With HISS, we obtain for monoclinic CMoNNb (space group P2_1/m) (on the lattice of TiNbCN) a density of states within about 0.2 eV of the Fermi level of 0.273 states/eV per atom. Calculations on CrB-type BNb (space group Cmcm) (+0.8% biaxial strain in the (001) plane) with r2SCAN yield a density of states within about 0.2 eV of the Fermi level of 0.232 states/eV per atom, a mean Fermi velocity of 6.117 10⁵ m/s, an energy relative to the unstrained cell of 2.618 meV/atom and a mean in-plane stress, positive in tension of 4.514 GPa. Calculations on SrAg5 (space group F-43m) (on the lattice of LaAg5) with PBEsol yield a density of states within about 0.2 eV of the Fermi level of 0.509 states/eV per atom, a Drude plasma energy (mean over directions) of 4.575 eV and a resistivity times mean free path, ρλ (mean over directions) of 17.52 10⁻¹⁶ Ω m². Calculations on tetragonal AgGaGe5 (space group P4/mmm) with HISS+SOC yield a density of states within about 0.2 eV of the Fermi level of 0.307 states/eV per atom. With PBEsol, we obtain for beta-Sn (space group I4_1/amd) (+2.4% biaxial strain in the (100) plane) a density of states within about 0.2 eV of the Fermi level of 0.474 states/eV per atom, a mean Fermi velocity of 12.79 10⁵ m/s, a Drude plasma energy (mean over directions) of 9.311 eV, a resistivity times mean free path, ρλ (mean over directions) of 7.976 10⁻¹⁶ Ω m², an energy relative to the unstrained cell of 1.977 meV/atom and a mean in-plane stress, positive in tension of 0.629 GPa. With r2SCAN+rVV10, we obtain for Cu3Au-type MnNi3 (+2% uniaxial strain along [001]) a density of states within about 0.2 eV of the Fermi level of 0.490 states/eV per atom, a mean Fermi velocity of 4.631 10⁵ m/s, a spin polarisation near the Fermi level of -27.47 %, a largest spin moment on one atom of 3.609 μB, an energy relative to the unstrained cell of 2.330 meV/atom and a uniaxial stress, positive in tension of 3.510 GPa. In experiments on unstrained MnNi3 (Pm-3m), the ordered moment is 3.2 μB (for Mn, ordered alloy). With HSE06, we obtain for tetragonal LaMg4Si3 (space group P4/mmm) a density of states within about 0.2 eV of the Fermi level of 0.231 states/eV per atom. With LDA, we obtain for tetragonal FePtSi2 (space group P4/mmm) a density of states within about 0.2 eV of the Fermi level of 0.441 states/eV per atom, a mean Fermi velocity of 5.608 10⁵ m/s, a spin polarisation near the Fermi level of 7.49 % and a largest spin moment on one atom of 1.290 μB. With HSE06, we obtain for orthorhombic AsNb3P3Ta (space group Pmm2) a density of states within about 0.2 eV of the Fermi level of 0.080 states/eV per atom. Calculations on cubic AgNi3 (space group Pm-3m) (on the lattice of Ni3In) with PBEsol yield a density of states within about 0.2 eV of the Fermi level of 1.491 states/eV per atom, a mean Fermi velocity of 2.298 10⁵ m/s, a spin polarisation near the Fermi level of -71.16 % and a largest spin moment on one atom of 0.524 μB. With PBEsol, we obtain for hexagonal STi (space group P-6m2) (+2.25% shear strain between [1-100] and [0001]) a density of states within about 0.2 eV of the Fermi level of 0.190 states/eV per atom, a mean Fermi velocity of 2.211 10⁵ m/s, an energy relative to the unstrained cell of 3.621 meV/atom and a shear stress of 3.599 GPa. Calculations on LaRhAsF (space group P4/nmm) with HSE06 yield a density of states within about 0.2 eV of the Fermi level of 0.209 states/eV per atom. Calculations on rhombohedral Ni3PtSr2 (space group R-3m) (on the lattice of Sr2PtPd3) with BLYP yield a density of states within about 0.2 eV of the Fermi level of 0.906 states/eV per atom. Calculations on Y3LiCu2 (space group P4/mmm) (on the lattice of Y3PdCu2) with r2SCAN+D3(BJ)+SOC yield a density of states within about 0.2 eV of the Fermi level of 0.614 states/eV per atom. With MS-PBEl, we obtain for rhombohedral Cu3Si2 (space group R-3m) a density of states within about 0.2 eV of the Fermi level of 0.258 states/eV per atom. Calculations on cubic Lu3Zr (space group Pm-3m) (on the lattice of Sc3Zr) with LDA yield a density of states within about 0.2 eV of the Fermi level of 0.977 states/eV per atom and a mean Fermi velocity of 3.764 10⁵ m/s.